Pd6Cu5Zn (Cmmm) by r²SCAN => ωp 5.74 eV, rms Fermi velocity ⟨v_F²⟩^(1/2) 8.71 ×10⁵ m/s, bulk resistivity × electron mean free path 13.2 ×10⁻¹⁶ Ω m², minimum unscreened plasma frequency 5.70 eV, largest principal plasma frequency 5.78 eV, ρλ product along the best axis 12.9 ×10⁻¹⁶ Ω m²
Y4GaSn3 (Pmm2) by r²SCAN => ωp 3.28 eV, rms Fermi velocity ⟨v_F²⟩^(1/2) 4.44 ×10⁵ m/s, bulk resistivity × electron mean free path 21.1 ×10⁻¹⁶ Ω m², minimum unscreened plasma frequency 2.00 eV, largest principal plasma frequency 4.76 eV, ρλ product along the best axis 9.87 ×10⁻¹⁶ Ω m²
MgNi4Sb (F-43m) by r²SCAN => ωp 3.17 eV, rms Fermi velocity ⟨v_F²⟩^(1/2) 2.51 ×10⁵ m/s, bulk resistivity × electron mean free path 12.6 ×10⁻¹⁶ Ω m²
MgZnIn14 (P4/mmm) by r²SCAN => ωp 7.68 eV, rms Fermi velocity ⟨v_F²⟩^(1/2) 12.2 ×10⁵ m/s, bulk resistivity × electron mean free path 10.9 ×10⁻¹⁶ Ω m², minimum unscreened plasma frequency 7.54 eV, largest principal plasma frequency 7.74 eV, ρλ product along the best axis 10.8 ×10⁻¹⁶ Ω m²